| compound | symmetry | functional | density of states within about 0.4 eV of the Fermi level [states/eV per atom] |
|---|---|---|---|
| ordered Cs0.5Rb0.5Hg | #2 | HSE12s+SOC | 0.597 |